Computed values

[r²SCAN] NaCu2S2 in P-3m1: photon-energy span of the optically clear window above the lowest-lying plasmon mode = 0.18 eV, hyperbolic bandwidth = 0.56 eV, C* value in CIELAB colour space = 1, CIE L* = 39, redness (a*) = 1, yellowness (b*) = 1
[PBEsol] ordered Ba0.875Ca0.125 in Im-3m, no. 229: full-QHA α_V/3 at room temperature (PBEsol) = 21.6 10⁻⁶/K, fraction of the positive thermal expansion canceled by negative-Grüneisen modes at room temperature (PBEsol) = 0.0 %